First-principles data

[r2SCAN+D3(BJ)] HfSi2C3 in Imm2, (100) facet, 8.0 Å film: EA = 3.4 eV